Calculations on K2NbBr4I2 (space group I4/mmm) with r2SCAN meta-GGA yield a density of states within about 0.2 eV of the Fermi level of 0.984 states/eV per atom.

Calculations on YBiC3N6 (space group Cm) with HSE06+BSE yield a median energy of the optical transitions of 5.286 eV.